DFT results

crystal, space group, functional, unit-cell parameter a [Å], cell parameter along the b axis [Å], unit cell dimension c [Å], D_calc [g cm⁻³], mean distance to the closest neighbouring atom [Å]
IrCu, "Cmmm, No. 65", DFT (r2SCAN), 2.679, 4.561, 4.394, 15.82, 2.573